## Rh₃Te₈ in P2/m
GGA-PBEsol results
volume: 25 Å³/atom

## Na2BaMgV2O8 in P-3m1
PBE0 results
volume: 14 Å³/atom

## Si: silicon with 2 Si and 1 Sn added, structure cb4231
r²SCAN results
energy from the start: -3.01 eV

## Cs₂SnBrF₅ in I4mm
r2SCAN+rVV10 results
density: 4.62 g/cm³
energy above competing phases: 50 meV/atom
cohesive energy: 3.97 eV/atom